Q: What does MACE-MPA-0 (machine-learned potential) give for BaSrZr2O6 (Pm, monoclinic)?
A: The lowest ω_opt(Γ) (< 0 if imaginary) is -90.82 cm-1.

Q: What does PET-MAD-S 1.6 (machine-learned potential) give for Mg2SSe (R-3m)?
A: The lowest ω_opt(Γ) (< 0 if imaginary) is 139.9 cm-1.